Computed values

planar-constrained hexagonal h-ZnO with 8.33% of the cations replaced by Cd, εxx = εyy = +1% referred to the wurtzite phase's (0001) plane, one SQS realization, Zn44Cd4O48 by r2SCAN+rVV10 (remark: not checked against measurements) -> lattice constant a 3.289 Å, lattice constant c 4.791 Å
a-InZnO (In:Zn = 5:1), O atom (neighbours Zn at 1.98 Å (which has 4 O), In at 2.11 Å (5 O), In at 2.22 Å (6 O), In at 2.26 Å (4 O); 2.67 Å from the defect) at an O vacancy holding one H (charge +1; as H on metal; the missing O was bonded to 4 In; nearest metals In at 2.0 Å, In at 2.4 Å, In at 2.4 Å, In at 2.9 Å and In at 3.4 Å) by r2SCAN (remark: such values missed their lab check; a learned potential made the glass) -> quadrupole coupling C_Q of ¹⁷O -2.54 MHz, field-gradient asymmetry η 0.36